Computed values

[WC] CoNi3B2 (space group Fmm2), +1% uniaxial strain along [001]: magnetic moment = 0.13 Bohr magnetons per atom
[PBEsol] TiCu (space group P63/mmc, hexagonal): magnetic moment = 0.35 Bohr magnetons per atom
[LDA (VWN)] MgVPCl (space group P4/mmm, tetragonal): magnetic moment = 0.00 Bohr magnetons per atom
[rev-vdW-DF2] CoCuTe3 (space group C2/m, monoclinic), +1% isotropic strain within the (001) plane: magnetic moment = 0.12 Bohr magnetons per atom